Calculated properties

1. germanium disulfide in Ibam: r2SCAN+rVV10 field gradient Vzz (Ge) -2.32 ×10²¹ V/m², field gradient's asymmetry (Ge) 0.82, quadrupole coupling size (Ge) 11.0 MHz, highest NQR line (Ge) 1.72 MHz, field gradient Vzz (S) -17.3 ×10²¹ V/m², field gradient's asymmetry (S) 0.58